crystal & case & method & remark & calculated average energy of the Bi p in-gap band measured from the valence-band maximum [eV] & calculated low-energy edge of the Bi p gap level, E − E$_{V}$ [eV] & calculated upper bound of the Bi p-derived gap state, referenced to the valence band edge [eV] & electron occupancy of the Bi p-derived defect level in the gap [%] & Bi localization of the in-gap Bi-p level [%] \\
\hline
Bi-doped GaN (P63mc, 6.25% of N sites substituted, 2.7×10²¹ cm⁻³) & periodic array of neutral dopants, at the undoped r2SCAN lattice, no spin-orbit coupling & LAK on r2SCAN geometries & not checked against measurements; the doped cell is a semimetal & 0.90 & 0.02 & 1.48 & 100 & 35 \\